## BeMg2S2Se (P3m1), neutral Be vacancy, 24-atom cell
revPBE results
net spin moment of the cell: 1.965 μB
largest spin moment on one atom: 0.317 μB

## Rb2KVF6 (Fm-3m), O substituting for F, 8.33% O
RPBE results
net spin moment of the cell: 3 μB
largest spin moment on one atom: 1.295 μB